Simulation summary

gas-phase dissociation SiF4(py)⁺ (in loosely held pieces) → SiF4 + pyridine⁺, py: pyridine by ωB97M-V//ωB97X-D3(BJ) (remark: not checked against measurements) => ΔE_diss(0 K) 0.13 eV
RuOI2⁻(g) → RuI2⁻(g) + O(g) by ωB97M-V//ωB97X-D3(BJ) (remark: not checked against measurements; unsure, as CCSD(T) disagrees) => ΔE_diss(0 K) 4.34 eV